the reaction Ir(C2H4)2(acac)* → Ir(C2H4)2* + acac* on Ir(211) precovered with 7.7 NH per nm², 1.82 nm² cell, acac: acetylacetonate
functional: r2SCAN+rVV10//rev-vdW-DF2
remark: the same calculation in rev-vdW-DF2 missed its lab check on clean surfaces' barriers; the barrier may be far too high, as the path may not begin at the reactant's lowest pose; DFT didn't follow the whole path
forward barrier E_a,fwd, referenced to the adsorbed reactant: 0.70 eV
E_TS relative to the gas-phase reactant: -1.07 eV

initially bare Rh(100), after adsorbing 7.0 S per nm², reaction H2S(g) → S(surface) + H2(g), 1.15 nm² cell
functional: rev-vdW-DF2//r2SCAN+rVV10
remark: r2SCAN+rVV10 missed its lab check; its electronic state is in doubt; r2SCAN+rVV10's magnetism here may be an artefact
average reaction energy from zero to this coverage: -2.75 eV

interstitial O in amorphous In-Ga oxide (In:Ga = 3:1), at a site where it rests at charge 0 as a peroxide ion, with O bonded to Ga at 2.07 Å, In at 2.25 Å, In at 2.61 Å, and O bonded to In at 2.05 Å, In at 2.19 Å
functional: HSE06 (relaxed in HSE06)
remark: a learned potential made the glass; not checked against measurements, and a related check on crystals missed; one site in one model; includes a lasting rearrangement of the glass
(2-/0) charge transition level above the VBM: 1.74 eV

gaseous Ni(N(CH3)2)(acac), acac: acetylacetonate
functional: PW6B95-D3(BJ)//ωB97X-D3(BJ)
remark: the singlet is spin-contaminated, so the true gap may be twice this
E(singlet) − E(triplet): 29.1 kJ/mol

sapphire (Al2O3), substitutional C on the O site paired with substitutional C on the O site, charge 0, spin 1, about C1 symmetry, nucleus: Al with 5 O at 1.87 to 2.02 Å and 1 C at 1.97 Å, 2.78 Å from the atom with the most spin
functional: DD-PBE0 on HSE06 geometries
²⁷Al quadrupolar coupling constant: -8.05 MHz
N↑ − N↓ in the atom's Voronoi cell: 0.066 electrons

zinc-blende ZnS (F-43m), interstitial Ag
functional: r2SCAN with HSE06 band edges
remark: a lower state may be missing; such peaks were too low in GaN
peak photon energy emitted if hole capture by the -1 charge state is radiative: 2.53 eV

β-Si3N4(0001) surface terminated with 6.0 NH2 and 6.0 NH per nm², band of the rock of NH2 bonded to Si (one mode per cell) at the reacting site after the step N-H* + SiH3(NiPr2) → N-SiH3* + HNiPr2, cell covering 1.5 square nanometres
functional: PBEsol
remark: not checked against measurements; the product may have lower forms
infrared intensity per cell for polarization perpendicular to the surface: 0.0 km/mol

Sn in place of one Ni atom 1.7 Å below the ferromagnetic Ni(100) surface
functional: r2SCAN+rVV10 on rescaled rev-vdW-DF2 geometries
remark: the same calculation in rev-vdW-DF2 missed its lab check on pure metals
substitutional formation energy of Sn on the Ni site relative to α-Sn and ferromagnetic bulk Ni: 0.22 eV
impurity segregation energy, E(this site) − E(same site type 5.2 Å deep): 0.14 eV

bilayer of a-Al2O3 on top of a-InGaZnO4, added S atom (bonded to 1 O at 1.67 Å, 1 Ga at 2.28 Å and 1 In at 2.57 Å; 1.6 Å into the amorphous InGaZnO4 from the interface) at an O vacancy with added S (charge +2; 1.6 Å into the amorphous InGaZnO4 from the interface) in a stack
functional: HSE06
remark: one small model of the interface
ground-state intrinsic atomic orbital (IAO) charge on the sulfur atom: 0.28 e

clean rutile GeO2 (110) surface, ordered monolayer of the alcohol C12H26O (R-OH → RO* + H*, R = dodecyl, H* on a surface anion)
functional: rev-vdW-DF2
remark: not checked against measurements; sensitive to the slab's thickness; a small difference, which magnifies errors; at one density or more, protons moved, so the layer isn't quite the equation's product
reaction energy per additional molecule as coverage goes from 2.80 to 3.74 nm⁻² (negative if favourable): -2.3 eV
reaction energy per additional molecule as coverage goes from 3.74 to 4.20 nm⁻² (negative if favourable): -0.9 eV

In-doped monoclinic HfO2 (P21/c) with In on 6.25% of cation sites and charge-compensating vacancies on 1.56% of O sites, in-plane lattice fixed to the polar phase's (111) plane at -2% biaxial strain, most stable orientation of this phase, one Hf30In2O63 special quasirandom structure
functional: PBEsol
remark: not checked against measurements; the monoclinic phase is strongly distorted
energy difference from the polar Pca2_1 film, E − E_film(Pca2_1): -0.7 meV per formula unit

amorphous gallium-zinc oxide (5:1 Ga:Zn), O atom (bonded to 4 Ga at 1.90 to 2.25 Å), quenched structure 5, no defects
functional: LAK on r2SCAN geometries
remark: such values missed their lab check; a learned potential made the glass; the sign means little, as η is near 1
¹⁷O quadrupolar coupling constant C_Q: -3.18 MHz

a shorted capacitor of polar (Pca21) Hf0.5Zr0.5O2 (001) between W(110) electrodes, 8 cation planes thick, ordered alloy, bcc W strained to fit the film, abrupt single-domain model, polarization counted from cubic fluorite, with W in place of all the outermost cations and 1 O added for each outermost cation at its top interface, polarized away from the top interface
functional: PBEsol on r2SCAN+rVV10 geometries
remark: not checked against measurements; the film became distorted at an interface
electric field in the film perpendicular to the interfaces (positive in the polarisation direction): -2.4 MV/cm

wet-etch step in which HF in water breaks the Si–Si bond of the SiH3-SiH3 model of silicon, +1 explicit H2O, [etchant] = 1 M, direct attack, no adduct formed
functional: ωB97M-V/C-PCM//B3LYP-D4
remark: this method missed its lab check; a structure keeps a stray imaginary mode
activation free energy at 25 °C (largest rise from the reactants or any earlier minimum): 173.1 kJ/mol
log₁₀(k_TST/s⁻¹) per bond (25 °C, [etchant] = 1 M): -17.5

TaC (Fm-3m), free-standing 2.23 nm thick (100) film, 10 atomic layers
functional: r²SCAN
density of states at the Fermi level: 0.268 states/(eV atom)

cubic BN (#216), primary knock-on boron atom, 117 eV PKA bonded to 4 N, 184-atom supercell, 0 K, recoil along [-1 1 0.2], 43° from the direction to a bonded neighbor, impact parameter 0.3 Å relative to the B atom 2.5 Å ahead, single trajectory
functional: r2SCAN molecular dynamics
PKA displacement at t = 257.2 fs: 2.68 Å

pristine Al(111), C atom (in C4H10AlO; bonded to 3 H and Al) of the adsorbed product of the step AlMe2(OiPr) → AlMe(OiPr)* + Me*, coverage = 0.91/nm2
functional: RPBE ΔSCF on r2SCAN+rVV10 geometries
remark: its lab check passed, but had no case like this; the product may have lower forms; the hole is probably overscreened in this small cell
C 1s core-level binding energy (CLBE, Fermi-level reference, aligned to one measured peak): 284.02 eV

amorphous InGaZnO4 generated with a cooling rate of 3 K/ps, O atom (bonded to 2 Ga and 1 Zn; 2.28 Å from the defect) at an O vacancy with one H 2.4 Å away (charge -1; as H on metal; the missing O was bonded to 2 Ga and 1 Zn; the metals nearest to the vacant site are Zn at 1.4 Å, Ga at 1.4 Å, Ga at 2.0 Å, Zn at 3.4 Å and Zn at 3.7 Å)
functional: HSE06 on r2SCAN geometries
remark: such values missed their lab check; a learned potential made the glass; it may ionize in a larger cell; metals trap two of the electrons, and in HSE06 such forms are almost never as stable as charge +1
¹⁷O quadrupolar coupling constant C_Q: -6.55 MHz

Hf(N(CH3)2)3(Cp)* → Hf(N(CH3)2)3* + (Cp)* on the Hf/N-terminated HfN(100) surface
functional: rev-vdW-DF2
remark: this method puts whole depositions too far uphill
surface reaction energy ΔE, each adsorbate in its own cell: -0.93 eV

cubic Ga3AlP4 (#215), substitutional Ir on the Al site, chemically ordered alloy
functional: r²SCAN
d_min(Ir–P), q = +2: 2.28 Å
off-center displacement of Ir (charge state +2): 0.02 Å
d_min(Ir–P), q = +1: 2.29 Å
off-center displacement of Ir (charge state +1): 0.08 Å

aqueous Si(OH)3-Ge(SiH3)3 + OH⁻ reaction (Si–Ge cleavage, SiGe cluster model), associative attack at 1 molar etchant, with 3 more water molecules included explicitly
functional: ωB97M-V/SMD//B3LYP-D4
remark: this method missed its lab check
E_el(reactant complex) − E_el(separated reactants): -102.8 kJ/mol
relative electronic energy of TS1 (Si–O formation and H transfer, separated reactants set to zero): -44.8 kJ/mol
ΔE_elec of the first intermediate (adduct) vs. separated reactants: -94.5 kJ/mol
ΔE_elec of the Si–Ge bond-breaking transition state TS2 vs. separated reactants: -93.9 kJ/mol
electronic energy of IM2 (bond cleaved, new group attached to the centre) with respect to the isolated reactants: -153.2 kJ/mol
electronic energy change from the separated reactants to transition state 3 (hydrogen transfer): -99.6 kJ/mol

aqueous reaction H3PO4 + Si(OH)3(OSi(OH)(OSi(OH)3)2) → Si(OH)(OSi(OH)3)2(OP(O)(OH)2) + Si(OH)4, purely implicit solvation in pure water, undissociated molecules at 1 M
functional: ωB97M-V/SMD//B3LYP-D4
remark: checked against only a few measurements
Gibbs free energy of reaction at 25 °C: 2.8 kJ/mol
electronic energy change of the reaction: 3.3 kJ/mol

α-cristobalite SiO2(101) surface with a single-silanol density of 4.9 nm⁻², reaction O-SiMe(OMe)2* + O3 → O-Si(OMe)2(OOOMe)* (oxidant's insertion; following O-H* + SiMe(OMe)3 → O-SiMe(OMe)2* + MeOH; the grafted Si is bonded to one O of the surface), cell cross-section 1.63 nm² parallel to the surface
functional: transition-state theory on rev-vdW-DF2//r2SCAN+rVV10
remark: not checked against measurements; a spin crossing wasn't calculated; one determinant describes ozone poorly; other bonds change too
common logarithm of the barrier-crossing frequency per free site, in s⁻¹, from the gas at 1 Torr and 100 °C: -9.3
common logarithm of the barrier-crossing frequency per free site, in s⁻¹, from the gas at 1 Torr and 200 °C: -7.0
common logarithm of the barrier-crossing frequency per free site, in s⁻¹, from the gas at 1 Torr and 300 °C: -5.5
common logarithm of the barrier-crossing frequency per free site, in s⁻¹, from the gas at 1 Torr and 400 °C: -4.4
lg(k/s⁻¹), adsorbed state → TS, at 100 °C: -1.8
lg(k/s⁻¹), adsorbed state → TS, at 200 °C: 1.0

Pd at an Ta site in a-Ta39Al14N47, site average
functional: PBEsol on r2SCAN geometries
remark: not checked against measurements; a learned potential made the glass
formation energy of the substitutional atom, bulk Pd and Ta references: 1.65 eV

reaction Mo(CH2CHCH2)Cp(CO)2* → Mo(CH2CHCH)Cp(CO)2* + H* on Mo(110) precovered with 9.1 CO per nm², 1.75 nm² of surface per periodic cell
functional: rev-vdW-DF2
C-H bond length in the transition state (breaking bond): 1.50 Å
rigid-slab imaginary frequency at the first-order saddle point, given as a positive number: 1117 cm-1
net adsorbate charge at the transition state from Bader analysis: -2.12 e
ZPE(TS) − ZPE(reactant state): -0.15 eV

cubic Y2O3 (Ia-3), Al on Y's site next to Al on Y's site, charge +1, spin 1/2, on the Y site with 6 O at a mean 2.28 Å and the Y site with 6 O at a mean 2.28 Å, about C1 symmetry, nucleus: Y with 6 O at 2.24 to 2.34 Å, 3.83 Å from the atom with the most spin
functional: HSE06
remark: a lower, rearranged state exists
N↑ − N↓ in the atom's Voronoi cell: -0.001 electrons
N_p↑ − N_p↓ in the atom's PAW sphere: -0.001 electrons
integrated d spin density inside the atomic PAW sphere: -0.001 electrons

HfZrO4 (#7), substitutional La on the Zr site paired with substitutional Y on the Zr site, polar orthorhombic phase, Hf and Zr in alternate (001) planes, charge -1, spin 1/2, about C1 symmetry, nucleus: Y with 8 O at 2.14 to 2.92 Å, part of the defect, 2.23 Å from the atom with the most spin
functional: r2SCAN on HSE06 geometries
remark: this charge is never the stable one; the isotropic part lacks core polarization
⁸⁹Y Fermi contact coupling a_iso: 6.60 MHz
anisotropic ⁸⁹Y hyperfine parameter b (A∥ = a + 2b): -0.50 MHz

otherwise H-covered Ge(001) with a (2×1) reconstruction, reaction GeH3C4H9(g) → GeH2C4H9* + H* (dissociative adsorption) at the two atoms of one dimer (bare Ge and bare Ge), cell cross-section 2.56 nm² parallel to the surface
functional: r2SCAN+rVV10
remark: not checked against measurements
energy of adsorption before reaction, with negative values for bound states: -0.61 eV
reaction energy relative to the separated reactants: -2.01 eV

single Ru adatom at a square-microfacet (A-type) step on Ru(0001) with Si occupying every third site along its edge
functional: r2SCAN+rVV10
remark: this method missed its lab check on metal adatoms; functionals disagree on its spin; the slab's magnetism may be an artefact; the added element's arrangement is assumed
adsorption energy of the adatom attached to the step from the lower terrace, free-atom reference (negative = bound): -6.272 eV

cubic PtAl2 (#225), fluorite, sheared on the (110) plane in the [1-10] direction, all other stresses relaxed to zero
functional: RPBE
remark: not checked against measurements; in r2SCAN an instability sets in before the peak; the crystal gives way abruptly
critical engineering shear strain at the stress peak: 42.9 %

bixbyite In2O3, substitutional Ti on the In site paired with interstitial O, charge +2, spin 1/2, on the In site with 6 O at a mean 2.19 Å, about C1 symmetry, nucleus: O with 1 O at 1.31 Å, 1 Ti at 2.09 Å and 1 In at 2.29 Å, 1.31 Å from the atom with the most spin
functional: PBEsol on HSE06 geometries
Fermi contact hyperfine coupling a_iso of ¹⁷O: -15.7 MHz
anisotropic ¹⁷O hyperfine coupling constant b (A∥ = a + 2b): -62.0 MHz
quadrupolar coupling constant χ of oxygen-17: -13.2 MHz
N↑ − N↓ in the atom's Voronoi cell: 0.364 electrons

HfO2 (Pca21), Ti on Hf's site next to Zr on Hf's site, charge -2, spin 1, about C1 symmetry, nucleus: Zr with 7 O at 2.03 to 2.35 Å, part of the defect, 3.67 Å from the atom with the most spin
functional: HSE06
remark: hardly checked against measurements for such a metal; the isotropic part is numerically unsure by about 3 MHz; the electron may be partly the host's own; the isotropic part lacks core polarization
isotropic ⁹¹Zr HFCC: 1.29 MHz